K2GeBr3Cl2I (Cm)
functional: DFT-PBEsol
avg. NN distance at the K site (12 neighbors): 3.675 Å